DFT results

Task: estimate the r²SCAN with spin–orbit coupling result for hole transport in BaPdAs2 in Cmcm (remark: The undoped crystal's own electrons and holes change the coefficient by 10 μV/K or more up to 10²¹ per cm³ at 300 K, up to 10²¹ at 600 K and up to 10²¹ at 900 K, and the second set's often at heavier doping and lower temperature too. Those values, of which some even have their sign reversed, hang on the overlap, and on giving electrons and holes the same relaxation time. r2SCAN can close a real gap).
Answer: maximum PF/τ at 600 K 0.058 ×10¹⁰ W/(m K² s)

Q: What does r²SCAN with spin–orbit coupling give for MnTi2Te6 in C2/m?
A: The mL(Mn) with the spin axis along [−0.37 0 1] is 0.062 Bohr magnetons and the mL(Ti) with the spin axis along [−0.37 0 1] is 0.006 Bohr magnetons.

Task: estimate the r²SCAN+rVV10 result for AuAsTe in Ima2.
Answer: visible transmittance T_vis at a film thickness of 10 nm 28 %

Q: What does r²SCAN+U+rVV10 give for CsRbFe2I8 in C2/m?
A: The absolute value of the spin moment μS at the Fe site (SOC included) is 3.81 Bohr magnetons.

Task: estimate the r2SCAN meta-GGA result for BaSrAuGe2Si in Fmmm.
Answer: asymmetry parameter of the electric field gradient at Si 0.10

Task: estimate the r2SCAN meta-GGA result for Pd3Pt2Au4 in C2/m.
Answer: platinum electric field gradient (Vzz) -8.32 ×10²¹ V/m² and asymmetry parameter of the electric field gradient at Pt 0.14

Q: What does r²SCAN+rVV10 give for a film of ZnAl2S4(100) on CsCuO(100)?
A: The work of separation is 1.02 J/m² and the interfacial dipole is 2.80 eV.

Q: What does r²SCAN+rVV10 give for HgAsP in Cm?
A: The mercury electric field gradient (Vzz) is -67.5 ×10²¹ V/m², the asymmetry parameter of the electric field gradient at Hg is 0.16, the unsigned quadrupole coupling constant (QCC) of Hg is 631 MHz and the highest-frequency Hg NQR line is 317 MHz.